DFT results

[Meep, on r2SCAN+rVV10 with the gap of HSE06] SiSe (Cmc2₁, No. 36): wire grid polariser extinction ratio (ER) at 365 nm = 5.6 dB, wire grid polariser transmission at 365 nm = 87 %
[Meep, on r2SCAN+rVV10 with the gap of HSE06] RhSiSe (P2₁/c, No. 14): wire grid polariser extinction ratio (ER) at 365 nm = 41.2 dB, wire grid polariser transmission at 365 nm = 58 %